amorphous InGaZnO4 of low density (4.75 g/cm³), Zn atom (neighbours O at 1.90, 1.91 and 1.97 Å; H at 1.78 Å; nearest metal Zn at 2.78 Å; 1.78 Å from the defect) at an O vacancy holding one H (charge +1; as H on metal; the missing O was bonded to 1 In and 3 Zn; nearest metals Zn at 1.9 Å, In at 1.9 Å, Zn at 2.0 Å, Zn at 3.1 Å and Zn at 3.2 Å) by r²SCAN (remark: such values missed their lab check; a learned potential made the glass) → quadrupole coupling C_Q of ⁶⁷Zn 25.7 MHz, field-gradient asymmetry η 0.47